Within PBEsol+DMFT, the (110) MgTi2Nb surface (P4/mmm) (4.7-Å-thick slab) is found to have a computed band gap of 0.0 eV.